Computed values

RPBE on r²SCAN geometries run on Ti₅Si₃ (space group P6₃/mcm, hexagonal), Cd diffusion via vacancies, substituting for Ti, as a complex with a vacant Ti site (remark: the same calculation in r2SCAN missed its lab check; an upper bound) finished: activation energy of diffusion at a fixed vacancy concentration = 2.29 eV
DFT (r2SCAN) run on amorphous indium gallium zinc oxide with an atomic ratio of In:Ga:Zn = 1:1:2, H atom (of a hydroxyl; nearest O at 0.967 and 2.35 Å; its O has In at 2.18 Å (which has 6 O), In at 2.19 Å (6 O)) at an O vacancy holding two H (charge +2; as one H on metal and a hydroxyl; the missing O was bonded to 1 Ga and 2 Zn; nearest metals Ga at 1.9 Å, Zn at 2.0 Å, Zn at 2.5 Å, Ga at 3.3 Å and Zn at 3.4 Å) (remark: such values missed their lab check, which had only other elements; a learned potential made the glass) finished: quadrupole coupling C_Q of ²H = 0.300 MHz, field-gradient asymmetry η = 0.03
transition-state theory on PBEsol with r²SCAN+rVV10's prefactor run on isolated Cr adatom on Cl-covered Si(111) (Cl bound 1:1 to the top-layer Si atoms) (remark: the same calculation in r2SCAN+rVV10 missed its lab check on barriers; the adatom is metastable, as it's lower once it enters or rearranges the surface) finished: rate per path of hopping in the easiest direction (25 °C) = 6.5e+09 s⁻¹, rate per path of hopping in the easiest direction (100 °C) = 2.4e+10 s⁻¹, rate per path of hopping in the easiest direction (250 °C) = 1e+11 s⁻¹
PBEsol ΔSCF on r²SCAN+rVV10 geometries run on bare (111)-oriented platinum surface, C atom (in CO; bonded to O, and to 3 Pt of the surface) of the adsorbed product of the step W(CO)6 → W(CO)5* + CO*, 0.94 nm⁻² coverage (remark: its lab check passed, but had no case like this; the program warned about the relaxation's electronic state; the product may have lower forms) finished: core-level C 1s binding energy (from the Fermi level, calibrated to one measured line) = 285.84 eV